Formula, Case, Theory, r(Ge–H_leaving) [Å], Magnitude of the imaginary wavenumber [1/cm]
the transition state in the aqueous cleavage of the Ge-H bond of GeH(SiH3)2-H (a cluster model of SiGe) by F⁻ with NH4⁺, "3 further explicit waters, etchant at 1 mol/L, its parts already together, direct path with no adduct; at this point: Ge-F forms, Ge-N forms, Ge-H breaks and H transfer", B3LYP-D4/C-PCM, 1.998, 537